First-principles data

| Formula | Space group | Functional | Au–neighbour distance averaged over the 3 closest atoms [angstrom] |
|---|---|---|---|
| AuSF | C2/m | r2SCAN+D3(BJ) | 2.303 |